[LDA (VWN)] LaCuOSe (P4/nmm, tetragonal), -1% biaxial strain in the (110) plane: reciprocal of the direction-averaged inverse hole effective mass = 0.564 mₑ [experimental value: LaCuOSe (P4/nmm): hole mass = 1.6 m_e (film, 1.7e+21 carriers per cm³, Mg-doped, degenerate, Drude analysis with Hall data, free-carrier absorption)]
[r2SCAN+rVV10] Ge2S3Se, sheet: reciprocal of the direction-averaged inverse hole effective mass = 0.352 mₑ
[PBE+D3(BJ)] MoW3S8 (Imm2, orthorhombic), +0.8% biaxial strain in the (001) plane: reciprocal of the direction-averaged inverse hole effective mass = 0.676 mₑ, strain energy = 0.927 meV atom⁻¹, half-trace of the in-plane stress tensor (compression negative) = 1.210 GPa
[LDA] Hf3SnO8 (Pmm2): reciprocal of the direction-averaged inverse hole effective mass = 1.374 mₑ
[PBE+D4] Cd5S3Se2 (R3m, rhombohedral), +0.75% uniaxial strain along [0001]: reciprocal of the direction-averaged inverse hole effective mass = 0.270 mₑ, strain energy = 0.270 meV atom⁻¹, longitudinal stress in uniaxial tension (+) or compression (−) = 0.458 GPa
[PBEsol] CaGaGeH (P3m1) (remark: doubtful: the gap is so narrow that the bands may be inverted): reciprocal of the direction-averaged inverse hole effective mass = 0.302 mₑ
[r2SCAN] Rb2CsScF6 (I4/m, tetragonal) (remark: doubtful): reciprocal of the direction-averaged inverse hole effective mass = 3.573 mₑ
[r2SCAN+D3(BJ)] ScYN2 (C2, monoclinic): reciprocal of the direction-averaged inverse hole effective mass = 0.376 mₑ
[r2SCAN+D3(BJ)] Li3AlGa2S3Se3 (Cm, monoclinic) (remark: doubtful): reciprocal of the direction-averaged inverse hole effective mass = 0.429 mₑ
[rev-vdW-DF2] MgHgS2 (R3m, rhombohedral) (remark: doubtful: the gap is so narrow that the bands may be inverted): reciprocal of the direction-averaged inverse hole effective mass = 0.598 mₑ
[PBEsol] Sc2GaAl3N6 (Cm, monoclinic), +1% uniaxial strain along [001] (remark: doubtful): reciprocal of the direction-averaged inverse hole effective mass = 4.934 mₑ
[PBE] Al2AsSb (P-4m2, tetragonal): reciprocal of the direction-averaged inverse hole effective mass = 0.175 mₑ, Voigt–Reuss–Hill shear modulus = 34.37 GPa, polycrystalline Young's modulus (Hill) = 86.14 GPa, single-crystal elastic constant C11 = 109.3 GPa, single-crystal elastic constant C12 = 22.23 GPa
[PBE] ScCu2GaO4 (P-3m1, trigonal), +1.5% biaxial strain in the (0001) plane (remark: doubtful): reciprocal of the direction-averaged inverse hole effective mass = 2.955 mₑ
[PBEsol] CdTi2SnO6 (R3, rhombohedral): reciprocal of the direction-averaged inverse hole effective mass = 2.779 mₑ
[TPSS] clinopyroxene MgGeO3 (C2/c, monoclinic), at 1.5 GPa: reciprocal of the direction-averaged inverse hole effective mass = 2.086 mₑ
[PBE] ZnGeO3 (C2/c, monoclinic), +2.4% uniaxial strain along [001] (remark: doubtful): reciprocal of the direction-averaged inverse hole effective mass = 4.829 mₑ
[PBE] Cd2Zn4S3Te3 (Cm, monoclinic), +1% biaxial strain in the (001) plane (remark: doubtful): reciprocal of the direction-averaged inverse hole effective mass = 0.203 mₑ
[SCAN] PbAl2HfO6 (Imm2): reciprocal of the direction-averaged inverse hole effective mass = 1.299 mₑ
[LDA] Al2PAs (R3m), -3% biaxial strain in the (0001) plane, other dimensions held: reciprocal of the direction-averaged inverse hole effective mass = 0.311 mₑ
[r2SCAN+D3(BJ)] calcite LuBO3, +2% biaxial strain in the (0001) plane, other dimensions held: reciprocal of the direction-averaged inverse hole effective mass = 1.401 mₑ
[WC] In2GaSe3, sheet, -0.5% uniaxial strain along a shortest lattice vector: reciprocal of the direction-averaged inverse hole effective mass = 3.110 mₑ
[PBEsol] O3Br, sheet: reciprocal of the direction-averaged inverse hole effective mass = 1.816 mₑ
[LAK] cubic perovskite CaZrO3 (remark: doubtful): reciprocal of the direction-averaged inverse hole effective mass = 1.327 mₑ
[PBEsol] SrMgTi2O6 (Fm-3m, cubic) (remark: doubtful): reciprocal of the direction-averaged inverse hole effective mass = 1.246 mₑ